First-principles data

KMgCrTe3 in P21/m
functional: r2SCAN+rVV10
Cr magnetic moment: 3.26 μ_B

RbNaUBr$_6$ in No. 163
functional: r2SCAN+U
U magnetic moment: 1.97 μ_B

Ba$_2$Pt$_3$IrO$_{12}$ in No. 12
functional: DFT-r2SCAN
Ir magnetic moment: 0.28 μ_B

MgNi$_4$Ag in No. 216
functional: DFT-r2SCAN
Ni magnetic moment: 0.48 μ_B

Hf$_2$VAl$_3$ in No. 194
functional: DFT-r2SCAN
Hf magnetic moment: -0.18 μ_B
V magnetic moment: 2.05 μ_B

Rb$_3$Mn$_2$O$_8$ in No. 166
functional: r2SCAN+U
Mn magnetic moment: 0.49 μ_B

Cs$_{13}$Nb$_2$In$_6$As$_{10}$ in No. 2
functional: r2SCAN+rVV10
Nb magnetic moment: 0.04 μ_B

Sc3MnCo8 in R3m
functional: DFT-r2SCAN
Mn magnetic moment: 3.85 μ_B

WNi$_4$Rh in No. 12
functional: DFT-r2SCAN
Rh magnetic moment: 0.40 μ_B

Li₂UTe₃ in C2/m, #12
functional: r2SCAN+rVV10
U magnetic moment: 2.21 μ_B

neptunium tetrachloride in No. 141
functional: r2SCAN+U
Np magnetic moment: 2.89 μ_B
Cl magnetic moment: -0.03 μ_B

NiPd$_3$Zn in No. 12
functional: DFT-r2SCAN
Ni magnetic moment: 1.03 μ_B

Na$_2$GaMoF$_8$ in No. 65
functional: r2SCAN+U
Mo magnetic moment: 1.69 μ_B

FeNi$_2$PdN in No. 123
functional: DFT-r2SCAN
Fe magnetic moment: 2.88 μ_B
Ni magnetic moment: 0.47 μ_B
Pd magnetic moment: 0.35 μ_B

CsCeIn$_2$Br$_6$ in No. 146
functional: r2SCAN+U
Ce magnetic moment: 1.01 μ_B

CaPuO$_4$ in No. 166
functional: DFT-r2SCAN
Pu magnetic moment: 1.94 μ_B